Computed values

Within r2SCAN meta-GGA, scandium hafnium antimonide (ScHfSb) [P4/nmm] is found to have an E_form of -0.76 eV/atom. Within r2SCAN's bands fitted to HSE06's (with spin-orbit coupling), Ag2CdSiTeS3 [Cm] is found to have an E_g used (HSE06+SOC) of 1.49 eV. Within r2SCAN meta-GGA, the (10-1) surface of palladium iridium oxide (PdIrO4) [P2/m] is found to have a workfunction of 6.85 eV. Cd2Ge2AsP3 [C2] was studied in HSE06 hybrid DFT, where its computed band gap equals 1.42 eV.